Compound & Symmetry & System & Functional & Remark & Result \\
\hline
Ga$_{4}$SnO$_{8}$ & #12 & - & a fit to the RPA's screening (on r2SCAN's bands) & - & screening wave vector 1.41 Å⁻¹ \\
Fe$_{3}$Pt$_{7}$ & #12 & neutral iron-site vacancy (VFe), Fe-rich & r2SCAN meta-GGA & - & E$_{f}$ 1.9 eV \\
PrCo₂P₂ & I4/mmm, No. 139 & - & r2SCAN meta-GGA & - & V/N 15 Å3/atom \\
MgHgSi$_{2}$As$_{4}$ & #82 & - & r2SCAN+rVV10 & - & ΔE$_{f}$ -0.2 eV per atom \\
KSrVO4 & Pnma & gap: G0W0 & G₀W₀@r2SCAN & - & theoretical minimum direct G0W0 band gap without excitonic effects 6.63 eV \\
CuCd$_{2}$InSe$_{4}$(102) slab & #121 & - & RPBE & relaxed again to a volume 9% larger than its try's & RPBE adsorption energy of CO -0.43 eV; RPBE adsorption energy of COOH 0.52 eV; difference in adsorption energies ΔΔE_ads(CO − COOH) at the RPBE level -0.95 eV \\
Eu$_{7}$Er$_{8}$VTe$_{16}$ & #166 & - & r2SCAN+rVV10 & - & volumetric mass density 7.79 g/cc; signed distance to the hull of all other phases (positive above) 72 meV per atom; density of states at the Fermi energy 0.54 per eV per atom \\
ullmannite-type NiSbSe & - & - & r2SCAN meta-GGA & - & ΔE$_{f}$ -0.3 eV per atom \\